4H-carborundum, complex of substitutional Be on the Si site and substitutional Be on the Si site, 4H polytype, charge -1, spin 1/2, on the hexagonal site of Si and the hexagonal site of Si, about C1 symmetry, nucleus: Si with 4 C at 1.84 to 1.93 Å, 1.87 Å from the atom with the most spin by r2SCAN on HSE06 geometries (remark: the isotropic part lacks core polarization) => isotropic part of the ²⁹Si hyperfine tensor 23.4 MHz, ²⁹Si dipolar hyperfine coupling T (A∥ = a_iso + 2T) -0.85 MHz
diamond cubic elemental silicon (Fd-3m, no. 227), substitutional W atom, charge -1, spin 1/2, about D2d symmetry, nucleus: Si with 4 Si at 2.35 to 2.36 Å, 7.71 Å from the atom with the most spin, mean of 4 alike by PBEsol on HSE06 geometries (remark: the isotropic part lacks core polarization) => isotropic part of the ²⁹Si hyperfine tensor -3.77 MHz, ²⁹Si dipolar hyperfine coupling T (A∥ = a_iso + 2T) -0.22 MHz
beta-trisilicon tetranitride, complex of substitutional Mg on the Si site and substitutional C on the N site, charge 0, spin 1/2, on the N site with 3 Si at a mean 1.73 Å, about C1 symmetry, nucleus: Si with 3 N at 1.71 to 1.73 Å and 1 C at 1.91 Å, 1.91 Å from the atom with the most spin, the lower in isotropic coupling's size of 2 such by PBEsol on HSE06 geometries (remark: the isotropic part lacks core polarization) => isotropic part of the ²⁹Si hyperfine tensor 10.9 MHz, ²⁹Si dipolar hyperfine coupling T (A∥ = a_iso + 2T) -1.92 MHz
orthorhombic disilicon dinitride oxide (Si2N2O) (Cmc2_1, no. 36), complex of substitutional P on the Si site and substitutional F on the O site, charge -1, spin 1/2, about C1 symmetry, nucleus: Si with 1 O at 1.64 Å and 3 N at 1.66 to 1.76 Å, 3.42 Å from the atom with the most spin, mean of 2 alike by DD-PBE0 on HSE06 geometries (remark: this charge is never the stable one; the isotropic part lacks core polarization) => isotropic part of the ²⁹Si hyperfine tensor -29.1 MHz, ²⁹Si dipolar hyperfine coupling T (A∥ = a_iso + 2T) -2.82 MHz
zinc-blende SiGe (F-43m), interstitial W, an ordered alloy, charge +1, spin 1/2, about C3v symmetry, nucleus: Si with 4 Ge at 2.40 to 2.43 Å and 1 W at 2.52 Å, 2.52 Å from the atom with the most spin by hybrid DFT (HSE06) (remark: sensitive to the k-mesh; rough, as it's sensitive to the k-mesh; the isotropic part lacks core polarization) => isotropic part of the ²⁹Si hyperfine tensor 50.5 MHz, ²⁹Si dipolar hyperfine coupling T (A∥ = a_iso + 2T) 0.00 MHz
quartz (silicon(IV) oxide) (P3_221, no. 154), complex of substitutional Zr on the Si site and substitutional Zr on the Si site, charge +1, spin 1/2, about C1 symmetry, nucleus: Si with 4 O at 1.60 to 1.62 Å, 3.26 Å from the atom with the most spin by DD-PBE0 on HSE06 geometries (remark: the isotropic part lacks core polarization) => isotropic part of the ²⁹Si hyperfine tensor 1.37 MHz, ²⁹Si dipolar hyperfine coupling T (A∥ = a_iso + 2T) -0.45 MHz
alpha-aluminum(III) oxide (R-3c, no. 167), complex of substitutional Si on the Al site and substitutional Mg on the Al site, charge -1, spin 1/2, about C1 symmetry, nucleus: Si with 3 O at 1.69 to 1.74 Å, part of the defect and with the most spin by PBEsol on HSE06 geometries (remark: this charge is never the stable one; the isotropic part lacks core polarization) => isotropic part of the ²⁹Si hyperfine tensor -2290 MHz, ²⁹Si dipolar hyperfine coupling T (A∥ = a_iso + 2T) -39.3 MHz